Within PBEsol ΔSCF on r²SCAN+rVV10 geometries, a surface Hf atom (bonded to 6 O, and to O of the adsorbate; 2.0 Å below the adsorbate-free surface's top heavy atom) beside intact adsorbed iPrOH on HfO2(-111) (monoclinic, hydroxylated, 2.3 terminal OH + 2.3 bridging OH + 2.3 H2O per nm²) (coverage 0.76 per nm²) (remark: its lab check passed, but had no case like this; less sure for a transition metal in a compound) is found to have a hafnium 4f7/2 core-electron binding energy shift (ΔCEBE) from the same level in the substrate of 0.26 eV.
Within PBEsol ΔSCF on r²SCAN+rVV10 geometries, a Hf atom (bonded to 4 I, and to Co and 3 Si of the surface) of intact adsorbed HfI4 on (111)-oriented CoSi2 with a bare surface ending in the atomic planes Si, Co, Si (coverage 0.91 per nm²) (remark: not checked against measurements; at best metastable, as a reacted form is lower; less sure for a transition metal in a compound) is found to have a XPS chemical shift of Hf 4f7/2 vs. Hf bonded to 4 I in HfI4(g) (adsorbate-free surface work function added) of -2.10 eV.
A Hf atom (bonded to 4 N) of intact adsorbed Hf(NEt2)4 on clean Mo(110) (coverage 0.65 per nm²) was studied in r²SCAN ΔSCF on r²SCAN+rVV10 geometries (remark: not checked against measurements; less sure for a transition metal in a compound), where its core-level Hf 4f7/2 binding-energy shift (relative to Hf bonded to 4 N in gaseous Hf(NEt2)4, after adding the adsorbate-free surface's work function) equals 0.09 eV, its initial-state part of the Hf 4f7/2 shift (relative to Hf bonded to 4 N in gaseous Hf(NEt2)4, after adding the adsorbate-free surface's work function) equals 2.45 eV and its final-state (screening) part of the Hf 4f7/2 shift (relative to Hf bonded to 4 N in gaseous Hf(NEt2)4, after adding the adsorbate-free surface's work function) equals -2.36 eV.
Within RPBE ΔSCF on r²SCAN+rVV10 geometries, a Hf atom (in C6H18HfN3; bonded to 3 N, and to 3 Pt of the surface) of the adsorbed product of the step Hf(NMe2)4 → Hf(NMe2)3* + NMe2* on clean Pt(111) (coverage 0.94 per nm²) (remark: not checked against measurements; the program warned about the relaxation's electronic state; the product may have lower forms; less sure for a transition metal in a compound) is found to have a ΔBE(Hf 4f7/2) + Φ(adsorbate-free surface), relative to Hf coordinated to 4 N in gaseous Hf(NMe2)4 of 0.44 eV.